First-principles data

Cleavage along a (111) plane doped with Au at Rh sites in Rh (Fm-3m, No. 225) (4.0 Au per nm² or 1 per 4 primitive cells of the plane, neutral cell, cut between atomic planes 2.19 Å apart) was studied in RPBE on rescaled r²SCAN geometries (remark: not checked against measurements; may be of another magnetic state), where its change in unrelaxed cleavage energy per Au atom with respect to the pristine crystal equals -0.89 eV, its ideal cleavage strength (rigid separation, estimated at the opening where the r2SCAN stress peaks) equals 25.7 GPa and its relative change in maximum cleavage stress with respect to the pristine crystal, estimated at the separation where the r²SCAN traction peaks equals -13.8 %.